Calculated properties

Compound  Space group  System  Functional  Result
Ti6PtGa  Pm-3  (321) surface  r2SCAN meta-GGA  E_vac − EF 3.58 eV
Ni3ZnB2  C2/m  -  r2SCAN+DMFT at 600 K with a fixed double counting, paramagnetic  DMFT gap in the paramagnetic phase 0.0 eV; DMFT mass enhancement 1.18; coefficient of the T-linear electronic heat capacity per formula unit in DMFT 4.8 mJ/(mol K²); instantaneous on-site magnetic moment m_inst (DMFT) 1.029 Bohr magnetons; long-time local moment from DMFT 0.04 Bohr magnetons